DFT results

When a single Ta adatom at an A step (with a square microfacet) of Pt(111) is calculated with DFT (PBEsol) (remark: the same calculation in r2SCAN+rVV10 missed its lab check on metal adatoms; one such structure, met by chance), the adsorption energy referenced to the free atom, for the incorporated or reconstructed state is -10.925 eV.
When a single W adatom at a close-packed step of Au(100) is calculated with r²SCAN+rVV10 (remark: this method missed its lab check on metal adatoms; one such structure, met by chance), the adsorption energy referenced to the free atom, for the incorporated or reconstructed state is -5.066 eV.
We ran r²SCAN+rVV10 on a single Ta adatom at a close-packed step of Al(100) (remark: this method missed its lab check on metal adatoms; probably depends on the cell's size; one such structure, met by chance) and found that its adsorption energy referenced to the free atom, for the incorporated or reconstructed state is -7.409 eV.
We ran r²SCAN+rVV10 on a single Sn adatom on bare wurtzite ZnO(10-10) (remark: this method missed its lab check on metal adatoms; one such structure, met by chance) and found that its adsorption energy referenced to the free atom, for the incorporated or reconstructed state is -3.000 eV.
When a single W adatom on the Ru_0.75Pb_0.25 top layer of Ru(0001) is calculated with DFT (PBEsol) (remark: the same calculation in r2SCAN+rVV10 missed its lab check on metal adatoms; a lower site may have been missed; the added element's arrangement is assumed; one such structure, met by chance), the adsorption energy referenced to the free atom, for the incorporated or reconstructed state is -9.845 eV.
When a single Au adatom on TiN(111), with a full layer of F in the places of the next N is calculated with r²SCAN+rVV10 (remark: this method missed its lab check on metal adatoms; an idealized termination; one such structure, met by chance), the adsorption energy referenced to the free atom, for the incorporated or reconstructed state is -1.223 eV.
We ran rev-vdW-DF2 on one Os atom adsorbed on bare β-Mo2N-type tetragonal W2N(001) (remark: the same calculation in r2SCAN+rVV10 missed its lab check on metal adatoms; the surface is metastable, as it has a lower form; one such structure, met by chance) and found that its adsorption energy referenced to the free atom, for the incorporated or reconstructed state is -7.854 eV.
When a single Co adatom at a B step (with a triangular microfacet) of Ni(111) is calculated with RPBE (remark: the same calculation in r2SCAN+rVV10 missed its lab check on metal adatoms; one such structure, met by chance), the adsorption energy referenced to the free atom, for the incorporated or reconstructed state is -3.823 eV.
We ran r²SCAN+rVV10 on a single Ni atom adsorbed at the B step edge (triangular microfacet) of Zn(0001) (remark: this method missed its lab check on metal adatoms; a lower site may have been missed; probably depends on the cell's size; one such structure, met by chance) and found that its adsorption energy referenced to the free atom, for the incorporated or reconstructed state is -4.502 eV.
We ran r²SCAN+rVV10 on a single Mo adatom on uncoated InAs(110) (remark: this method missed its lab check on metal adatoms; functionals disagree on its spin; one such structure, met by chance) and found that its adsorption energy referenced to the free atom, for the incorporated or reconstructed state is -3.179 eV.
We ran DFT (PBEsol) on a single W adatom at a close-packed step of Rh(100) (remark: the same calculation in r2SCAN+rVV10 missed its lab check on metal adatoms; one such structure, met by chance) and found that its adsorption energy referenced to the free atom, for the incorporated or reconstructed state is -8.951 eV.
When a single Mo atom adsorbed at the B step edge (triangular microfacet) of Pd(111) is calculated with DFT (PBEsol) (remark: the same calculation in r2SCAN+rVV10 missed its lab check on metal adatoms; the program warned about an electronic state; functionals disagree on its spin; one such structure, met by chance), the adsorption energy referenced to the free atom, for the incorporated or reconstructed state is -7.286 eV.
When one W atom coadsorbed with 0.25 monolayer of C on Cu(100) is calculated with r²SCAN+rVV10 (remark: this method missed its lab check on metal adatoms; functionals disagree on its spin; the added element's arrangement is assumed; one such structure, met by chance), the adsorption energy referenced to the free atom, for the incorporated or reconstructed state is -5.951 eV.